DFT results

When a thin film exposing the (110) face of Ti$_4$MnIr (~8 Å thick, outermost Ir replaced by Pt) is calculated with r2SCAN meta-GGA, the D(E) averaged from about 0.2 eV below to about 0.2 eV above E$_F$ is 0.886 states/eV per atom.
When the (110) surface of TiNbWAl (P4mm) (6.9 Å film) is calculated with r2SCAN meta-GGA, the D(E) averaged from about 0.2 eV below to about 0.2 eV above E$_F$ is 0.849 states/eV per atom.
When a (100) film of CePd2Si2 (about 8 Å thick, with Sr for the outermost Ce) is calculated with r2SCAN meta-GGA, the D(E) averaged from about 0.2 eV below to about 0.2 eV above E$_F$ is 0.644 states/eV per atom and the highest spin moment of any atom is 0.757 μB.
We ran BEEF-vdW on Cu$_3$Sn (P6$_3$/mmc) and found that its D(E) averaged from about 0.2 eV below to about 0.2 eV above E$_F$ is 0.255 states/eV per atom.
We ran vdW-DF3-opt2 on the (100) surface of AuCu (I41/amd) (11.3 Å film) (remark: doubtful) and found that its D(E) averaged from about 0.2 eV below to about 0.2 eV above E$_F$ is 0.339 states/eV per atom.
When SrLaIr$_2$Ge$_4$ (Amm2) is calculated with DFT (PBEsol), the D(E) averaged from about 0.2 eV below to about 0.2 eV above E$_F$ is 0.496 states/eV per atom, the Hill shear modulus is 35.47 GPa, the VRH Young's modulus is 95.46 GPa, the ν (Hill average) is 0.346, the speed of sound (longitudinal, polycrystalline) is 4.071 km/s and the polycrystalline shear wave velocity is 1.977 km/s.
We ran r2SCAN meta-GGA on the (11$\bar{2}$0) Zr$_3$Ta$_2$AlC$_2$ surface (P3m1) (film thickness 7.9 Å) and found that its D(E) averaged from about 0.2 eV below to about 0.2 eV above E$_F$ is 0.659 states/eV per atom.
When the (110) surface of Nb2VAu (P4/mmm) (9.1 Å film) is calculated with DFT (PBEsol), the D(E) averaged from about 0.2 eV below to about 0.2 eV above E$_F$ is 0.991 states/eV per atom.
When the (110) surface of Nb4Mo (I4/m) (10.3 Å film) is calculated with optB88-vdW, the D(E) averaged from about 0.2 eV below to about 0.2 eV above E$_F$ is 1.083 states/eV per atom.
When the (110) Hf$_3$Au$_5$ surface (P4/mmm) (film thickness 7.4 Å) is calculated with r2SCAN+rVV10, the D(E) averaged from about 0.2 eV below to about 0.2 eV above E$_F$ is 0.574 states/eV per atom.
When a thin film exposing the (001) face of Ca$_4$LaSe$_5$ (roughly 15 Å in thickness, a {100} face of the cubic parent, outermost calcium substituted with zinc) is calculated with DFT (PBEsol), the D(E) averaged from about 0.2 eV below to about 0.2 eV above E$_F$ is 0.136 states/eV per atom.
When the (10-10) surface of Ni6Ge2Si (P-62m) (22.2 Å film) is calculated with r2SCAN meta-GGA, the D(E) averaged from about 0.2 eV below to about 0.2 eV above E$_F$ is 0.401 states/eV per atom.
When the (010) surface of PdAu2Sn4 (C2/m) (6.3 Å film) is calculated with HSE06 hybrid DFT, the D(E) averaged from about 0.2 eV below to about 0.2 eV above E$_F$ is 0.339 states/eV per atom.
When the (110) ScHfN$_2$ surface (P4/mmm) (film thickness 9.0 Å) is calculated with DFT-LDA, the D(E) averaged from about 0.2 eV below to about 0.2 eV above E$_F$ is 0.190 states/eV per atom.
We ran HSE06 hybrid DFT on the (110) Sc$_4$CoCu$_3$ surface (P4/mmm) (film thickness 4.5 Å) and found that its D(E) averaged from about 0.2 eV below to about 0.2 eV above E$_F$ is 0.483 states/eV per atom and its highest spin moment of any atom is 1.616 μB.
When rock-salt CeO is calculated with WC, the D(E) averaged from about 0.2 eV below to about 0.2 eV above E$_F$ is 1.549 states/eV per atom and the ⟨v$_F$⟩ is 1.603 10⁵ m/s.